First-principles data

Task: estimate the DFT (PBEsol) result for RuTaO4 (space group P21/c, No. 14).
Answer: crystallographic density Dx 9.517 g/cm3, nearest-neighbor distance averaged over all atoms 2.012 Å, lattice parameter a 4.929 Å, unit-cell parameter b 4.936 Å, c-axis lattice parameter 4.964 Å and angle β between the conventional lattice vectors a and c 90.80 deg

Task: estimate the DFT (PBEsol) result for Ni2HgSn (space group P6mm, No. 183).
Answer: crystallographic density Dx 10.76 g/cm3, nearest-neighbor distance averaged over all atoms 2.590 Å, lattice parameter a 5.205 Å and c-axis lattice parameter 8.615 Å

Task: estimate the r2SCAN meta-GGA result for lutetium orthoaluminate (LuAlO3) (space group Imma, No. 74).
Answer: crystallographic density Dx 8.355 g/cm3, nearest-neighbor distance averaged over all atoms 1.946 Å, lattice parameter a 5.167 Å, unit-cell parameter b 7.409 Å, c-axis lattice parameter 5.190 Å and average Lu-site bond length (12 nearest neighbors) 2.619 Å
In the lab, LuAlO3 (perovskite, Pnma) shows a density of 8.3 g/cm³ (single crystal, Ce-activated).

Task: estimate the rev-vdW-DF2 result for PbZnO2 (space group Pmma, No. 51).
Answer: crystallographic density Dx 6.929 g/cm3, nearest-neighbor distance averaged over all atoms 2.102 Å, lattice parameter a 5.702 Å, unit-cell parameter b 5.742 Å, c-axis lattice parameter 4.459 Å and average Pb-site bond length (4 nearest neighbors) 2.370 Å